β-As2Te3 in R-3m / HISS+SOC / CBM effective mass 0.08 m_e; vs experimental value: As2Te3 (C2/m): electron mass 0.36 m_e (300 K)
Al2S2Se2Zn in P-42m, #111 / PBEsol / bulk modulus 52 GPa